When aluminum-doped CdTe (F-43m) with a dopant concentration of 2.3×10²⁰ atoms/cm³ (1.56% of the cadmium replaced) (periodic impurity array (q = 0), undoped r2SCAN+rVV10 latt. params., w/o SOC) is calculated with TASK on r2SCAN geometries (remark: not checked against measurements), the EF − EC is 0.654 eV.

We ran TASK on r2SCAN geometries on wurtzite CdSe (P63mc) with Br on 6.25% of the Se sites (1.1×10²¹ cm⁻³) (periodic array of neutral dopants, at the undoped r2SCAN+rVV10 lattice, no spin-orbit coupling) (remark: not checked against measurements) and found that its Fermi energy referenced to the CBM (RBA, dopant-free host, same electron density) is 1.351 eV and its rigid-band density of states at the Fermi level of the undoped host at the same electron concentration is 2.2e+21 per eV per cm³.

When silicon-doped BAs (F-43m) with a dopant concentration of 5.7×10²⁰ atoms/cm³ (1.56% of the boron replaced) (periodic dopants in charge state q = 0, undoped lattice parameters from r2SCAN, w/o SOC) is calculated with TASK on r2SCAN geometries (remark: not checked against measurements), the Fermi energy referenced to the CBM (RBA, dopant-free host, same electron density) is 0.205 eV and the rigid-band density of states at the Fermi level of the undoped host at the same electron concentration is 4.4e+21 per eV per cm³.

We ran LAK on r2SCAN geometries on AlP (F-43m) with Se on 6.25% of the P sites (1.5×10²¹ cm⁻³) (periodic array of neutral dopants, at the undoped r2SCAN lattice, no spin-orbit coupling) (remark: not checked against measurements) and found that its EF − EC (undoped host with the same number of electrons in jellium) is 0.479 eV.

When ZnSe (F-43m) with Al on 6.25% of the Zn sites (1.4×10²¹ cm⁻³) (periodic array of neutral dopants, at the undoped r2SCAN lattice, no spin-orbit coupling) is calculated with HSE06 on r2SCAN geometries (remark: not checked against measurements; the sampled k-points may miss some valleys), the EF − EC is 1.433 eV.

When S-substituted BP (F-43m, P-site dopant fraction 3.12%, dopant concentration 1.3×10²¹ cm⁻³) (periodic dopants in charge state q = 0, undoped lattice parameters from r2SCAN, w/o SOC) is calculated with TASK on r2SCAN geometries (remark: not checked against measurements), the EF − EC is 0.304 eV.

When AlP (F-43m) with S on 1.56% of the P sites (3.8×10²⁰ cm⁻³) (periodic array of neutral dopants, at the undoped r2SCAN lattice, no spin-orbit coupling) is calculated with LAK on r2SCAN geometries (remark: not checked against measurements), the EF − EC (undoped host with the same number of electrons in jellium) is 0.214 eV.

When InGaZnO4 (space group R3m) doped with 1.4×10²¹ cm⁻³ P on 11.1% of the Ga sites (Ga and Zn on separate crystal planes, periodically arranged neutral dopants, cell fixed to the undoped r2SCAN one, site point group m, spin-orbit interaction omitted) is calculated with TASK on r2SCAN geometries (remark: not checked against measurements; another form is close in energy, and other methods may prefer it), the EF − EC (undoped host with the same number of electrons in jellium) is 1.814 eV.

When InAlP2(P-4m2):S_P 1.56%, 3.4×10²⁰ cm⁻³ (ordered alloy, neutral dopants in a periodic supercell, undoped r2SCAN lattice parameters, without SOC) is calculated with TASK on r2SCAN geometries (remark: not checked against measurements; the band is ill-defined at some k-points; the sampled k-points may miss some valleys), the EF − EC is 0.036 eV.

When heavily B-doped ZnO (P6₃mc) at a doping level of 5.9×10²⁰ cm⁻³ (1.39% of Zn replaced) (periodic dopants in charge state q = 0, undoped lattice parameters from r2SCAN, w/o SOC) is calculated with r2SCAN meta-GGA (remark: not checked against measurements), the Fermi energy referenced to the CBM (RBA, dopant-free host, same electron density) is 0.869 eV and the rigid-band density of states at the Fermi level of the undoped host at the same electron concentration is 1.4e+21 per eV per cm³.

When BP (F-43m) with Ge on 3.12% of the B sites (1.3×10²¹ cm⁻³) (periodic array of neutral dopants, at the undoped r2SCAN lattice, no spin-orbit coupling) is calculated with r2SCAN meta-GGA (remark: not checked against measurements), the Fermi energy referenced to the CBM (RBA, dopant-free host, same electron density) is 0.304 eV and the rigid-band density of states at the Fermi level of the undoped host at the same electron concentration is 6.9e+21 per eV per cm³.

When Zn2SnO4 (P4122) with 12.5% Sb substitution for Sn (1.5×10²¹ cm⁻³) (periodic dopants in charge state q = 0, undoped lattice parameters from r2SCAN, w/o SOC) is calculated with HSE06 on r2SCAN geometries (remark: not checked against measurements), the Fermi energy referenced to the CBM (RBA, dopant-free host, same electron density) is 1.385 eV and the rigid-band density of states at the Fermi level of the undoped host at the same electron concentration is 2.2e+21 per eV per cm³.

When cubic SrTiO3 (Pm-3m) with a 4.17% Cl fraction on the O sublattice (2.1×10²¹ cm⁻³) (periodic dopants in charge state q = 0, undoped lattice parameters from r2SCAN, w/o SOC) is calculated with r2SCAN meta-GGA (remark: not checked against measurements; forms that distort the whole host were lower; the Fermi level is uncertain), the EF − EC is 0.199 eV.

We ran TASK on r2SCAN geometries on GaP (F-43m) with S on 3.12% of the P sites (7.7×10²⁰ cm⁻³) (periodic array of neutral dopants, at the undoped r2SCAN lattice, no spin-orbit coupling) (remark: not checked against measurements) and found that its Fermi energy referenced to the CBM (RBA, dopant-free host, same electron density) is 0.220 eV and its rigid-band density of states at the Fermi level of the undoped host at the same electron concentration is 6.2e+21 per eV per cm³.

We ran TASK on r2SCAN geometries on anatase-phase TiO2 (space group I41/amd) with 1.56% of the O atoms replaced by F (9.1×10²⁰ cm⁻³) (periodic dopants in charge state q = 0, undoped lattice parameters from r2SCAN, w/o SOC) (remark: not checked against measurements) and found that its EF − EC (undoped host with the same number of electrons in jellium) is 0.303 eV.

When cubic BN (F-43m) with a 3.12% Ge fraction on the B sublattice (2.7×10²¹ cm⁻³) (periodic dopants in charge state q = 0, undoped lattice parameters from r2SCAN, w/o SOC) is calculated with r2SCAN meta-GGA (remark: not checked against measurements), the EF − EC (undoped host with the same number of electrons in jellium) is 0.743 eV.